Computed values

Cu4K3Se4 (Amm2, #38) | r2SCAN+rVV10 | density ρ: 4.54 g/cc | E_coh: 3.41 eV atom⁻¹ | density of states at the Fermi energy: 0.214 per eV per atom
β-BBO (BaB2O4) | r²SCAN | density ρ: 3.83 g/cc | E_coh: 6.58 eV atom⁻¹ [lab value: density = 3.85 g/cm³ (β, calculated from X-ray cell, X-ray diffraction)]
BiCs2Sb (P212121, #19) | r2SCAN+rVV10 | density ρ: 5.17 g/cc | energy above the convex hull of competing phases: 2 meV atom⁻¹ | E_coh: 2.30 eV atom⁻¹
Sr2PbO6S (Cmc21, #36) | r²SCAN | density ρ: 5.00 g/cc | energy above the convex hull of competing phases: 45 meV atom⁻¹ | E_coh: 4.89 eV atom⁻¹
La2PtH4 (I4/mmm) | r²SCAN | density ρ: 8.01 g/cc | energy above the convex hull of competing phases: 44 meV atom⁻¹ | E_coh: 4.03 eV atom⁻¹ | density of states at the Fermi energy: 0.47 per eV per atom
Mn3GeN (I4/mcm, #140) | r²SCAN | density ρ: 6.66 g/cc | energy above the convex hull of competing phases: 9 meV atom⁻¹ | E_coh: 4.06 eV atom⁻¹ | density of states at the Fermi energy: 0.39 per eV per atom
ZnNa2Te2 (Ibam, #72) | r2SCAN+rVV10 | density ρ: 4.31 g/cc | energy above the convex hull of competing phases: 7 meV atom⁻¹ | E_coh: 2.66 eV atom⁻¹
rock-salt LaSb (Fm-3m) | r2SCAN+rVV10 | density ρ: 6.21 g/cc | energy above the convex hull of competing phases: -270 meV atom⁻¹ | E_coh: 5.03 eV atom⁻¹ | density of states at the Fermi energy: 0.07 per eV per atom [lab value: cohesive energy = 913 kJ/mol, or 4.73 eV per atom (heats of formation)]
ZrSiTe (I4/mmm, #139) | r2SCAN+rVV10 | density ρ: 5.96 g/cc | E_coh: 5.28 eV atom⁻¹ | density of states at the Fermi energy: 0.112 per eV per atom [lab value: ZrSiTe (tetragonal, P4/nmm): density = 6.309 g/cm³ (X-ray density from lattice parameters)]
SeCl2 (P41212, #92) | r2SCAN+D4 | density ρ: 2.77 g/cc | energy above the convex hull of competing phases: 108 meV atom⁻¹
PdK2H4 (I4/mmm, #139) | r2SCAN+rVV10 | density ρ: 2.49 g/cc | energy above the convex hull of competing phases: -27 meV atom⁻¹ | E_coh: 2.58 eV atom⁻¹
Mo2BC (Cmcm, #63) | r²SCAN | density ρ: 8.63 g/cc | energy above the convex hull of competing phases: 63 meV atom⁻¹ | E_coh: 6.55 eV atom⁻¹ | density of states at the Fermi energy: 0.36 per eV per atom [lab value: density = 8.74 g/cm³ (from unit cell)]
PtLu (Pnma, #62) | r²SCAN | density ρ: 14.85 g/cc | energy above the convex hull of competing phases: -84 meV atom⁻¹ | E_coh: 6.39 eV atom⁻¹ | density of states at the Fermi energy: 0.52 per eV per atom
BiPtS (Imma) | r²SCAN | density ρ: 10.89 g/cc | energy above the convex hull of competing phases: 27 meV atom⁻¹ | E_coh: 4.03 eV atom⁻¹ | density of states at the Fermi energy: 0.29 per eV per atom
Na2HgPb (Cmcm) | r2SCAN+rVV10 | density ρ: 6.75 g/cc | energy above the convex hull of competing phases: 27 meV atom⁻¹ | E_coh: 1.75 eV atom⁻¹ | density of states at the Fermi energy: 0.25 per eV per atom
Li3Cs2Br5 (C2/m, #12) | r2SCAN+rVV10 | density ρ: 3.75 g/cc | energy above the convex hull of competing phases: 6 meV atom⁻¹ | E_coh: 3.24 eV atom⁻¹
BiNaCl4 (I41/a, #88) | r²SCAN | density ρ: 3.98 g/cc | energy above the convex hull of competing phases: 58 meV atom⁻¹ | E_coh: 2.85 eV atom⁻¹
Zr2Ta3Al (R-3c) | r²SCAN | density ρ: 10.60 g/cc | energy above the convex hull of competing phases: 109 meV atom⁻¹ | E_coh: 6.57 eV atom⁻¹ | density of states at the Fermi energy: 0.98 per eV per atom
(HF)3(NF3) (P1) | r2SCAN+D3 | density ρ: 1.75 g/cc
Bi3YNa6 (Immm, #71) | r2SCAN+rVV10 | density ρ: 5.02 g/cc | energy above the convex hull of competing phases: 95 meV atom⁻¹ | E_coh: 2.41 eV atom⁻¹
RaSeO4 (I41/a, #88) | r²SCAN | density ρ: 6.06 g/cc | E_coh: 4.37 eV atom⁻¹
NaCoBeH6 (P3m1) | r²SCAN | density ρ: 1.81 g/cc | energy above the convex hull of competing phases: -42 meV atom⁻¹ | E_coh: 2.83 eV atom⁻¹
cubic perovskite MgTlF3 | r2SCAN+rVV10 | density ρ: 7.10 g/cc | energy above the convex hull of competing phases: -5 meV atom⁻¹ | E_coh: 4.47 eV atom⁻¹
Rh2MnSc (Fm-3m, #225) | r²SCAN | density ρ: 8.34 g/cc | E_coh: 5.32 eV atom⁻¹ | density of states at the Fermi energy: 0.558 per eV per atom